{"formula": "TiCl4 adsorbed on bare Re(0001)", "case": "coverage 0.95 per nm², intact", "xc": "r2SCAN+rVV10", "shortest adsorbate–surface Ti–Re distance [angstrom]": 2.56, "shortest adsorbate–surface Cl–Re distance [angstrom]": 2.54, "largest change in Ti-Cl bond length on adsorption [angstrom]": 0.282}